Q: What does DFT (LDA) give for the midpoint structure between the AbbA BccB and AbbA CaaC registries of R-stacked bilayer InSe (at -1% biaxial strain, sites lettered from the bottom, anions in capitals) (remark: not checked against measurements)?
A: The E − E(AbbA BccB) is 19.50 meV per unit cell and the vdW gap d$_{vdW}$ (atomic plane to atomic plane) is 3.048 angstrom.